{"formula": "MgPt6Cu", "sg": "Fm-3m", "xc": "DFT-r2SCAN", "colour CIELAB (L*)": 87, "colour CIELAB (a*)": 1, "colour CIELAB (b*)": 5, "colour CIELAB (C*)": 5}
{"formula": "Sr₂CuZn₃", "sg": "Fmmm", "xc": "DFT-r2SCAN", "colour CIELAB (L*)": 85, "colour CIELAB (a*)": -1, "colour CIELAB (b*)": 0.00, "colour CIELAB (C*)": 1}
{"formula": "Ta₂RuB₂", "sg": "P4/mbm", "xc": "DFT-r2SCAN", "colour CIELAB (L*)": 78, "colour CIELAB (a*)": -1, "colour CIELAB (b*)": 6, "colour CIELAB (C*)": 6}
{"formula": "BaPdSnSi₂", "sg": "I4mm", "xc": "DFT-r2SCAN", "colour CIELAB (L*)": 77, "colour CIELAB (a*)": -2, "colour CIELAB (b*)": -2, "colour CIELAB (C*)": 3}
{"formula": "LaPdAsO", "sg": "P4/nmm", "xc": "DFT-r2SCAN", "colour CIELAB (L*)": 62, "colour CIELAB (a*)": -10, "colour CIELAB (b*)": -6, "colour CIELAB (C*)": 12}
{"formula": "CaPd₆Sn₆", "sg": "Immm", "xc": "DFT-r2SCAN", "colour CIELAB (L*)": 80, "colour CIELAB (a*)": -1, "colour CIELAB (b*)": 1, "colour CIELAB (C*)": 1}
{"formula": "Hf₃Nb₂B₆", "sg": "Cmmm", "xc": "DFT-r2SCAN", "colour CIELAB (L*)": 75, "colour CIELAB (a*)": 0.00, "colour CIELAB (b*)": 6, "colour CIELAB (C*)": 6}
{"formula": "Ir₂Zn₃Al₈", "sg": "Cmmm", "xc": "DFT-r2SCAN", "colour CIELAB (L*)": 76, "colour CIELAB (a*)": 1, "colour CIELAB (b*)": -5, "colour CIELAB (C*)": 5}